DFT results

an O vacancy with added N near the interface of amorphous HfO2 on amorphous SiO2, 5.5 Å into the amorphous HfO2 from interface 1 / HISS (remark: one site in one model; the defect moves or rebonds away from this site; includes a wider rearrangement of the stack; an unsure charge correction; the same calculation in HSE06 missed its lab check) / trap energy ET − EV for the +4/0 transition, with respect to the a-HfO₂ valence band 2.70 eV
interstitial O near the interface of amorphous HfO2 on amorphous Al2O3, 1.8 Å into the amorphous HfO2 from interface 1, bonded to 2 Al + 1 O at charge +2, bonded to 4 Al at charge -2 / DFT-HSE06 (remark: one site in one model; a metastable level; the glass itself may hold the carrier; the defect moves or rebonds away from this site; its depth differs with its charge; this method missed its lab check) / trap energy ET − EV for the +2/+1 transition, with respect to the a-HfO₂ valence band 0.87 eV / CTL (+2/+1) depth below the a-HfO₂ CBM 4.68 eV / trap energy ET − EV for the +2/+1 transition, with respect to the a-Al₂O₃ valence band 1.02 eV / CTL (+2/+1) depth below the a-Al₂O₃ CBM 4.42 eV / trap energy ET − EV for the +1/0 transition, with respect to the a-HfO₂ valence band 0.54 eV / CTL (+1/0) depth below the a-HfO₂ CBM 5.02 eV